Simulation summary

4H-silicon carbide, complex formed by a boron substitutional on carbon and a boron substitutional on silicon, in its lowest form at each charge; r2SCAN meta-GGA (remark: not checked against measurements); ΔV<sub>rel</sub> (q = -1, E<sub>F</sub> = E<sub>V</sub>) -1.1 Å³; V<sub>rel</sub> (q = -1, E<sub>F</sub> = CBM) -1.5 Å³; rate of change of the formation energy with equibiaxial tensile strain in (001), charge -1, Fermi level at the top of the valence band 75 meV/%; minimum ∂E<sub>form</sub>/∂ε over orientations, uniaxial tension along [100] with lateral relaxation, charge state -1, Fermi level at E<sub>v</sub> 15 meV/%; max ∂E<sub>form</sub>/∂ε for [100] uniaxial stress, tension positive, maximum taken over orientations, charge state q = -1, ε<sub>F</sub> = VBM 38 meV/%